1. (2×2)-O_hcp/Ru(0001) at θ_O = 0.25, reacted TiCl4 (split into Cl3Ti (on O and Ru) and Cl (on Ru)), coverage 0.99 per nm²: r2SCAN on r2SCAN+rVV10 geometries (remark: other products may be lower) work function Φ of the adsorbate/substrate system 5.62 eV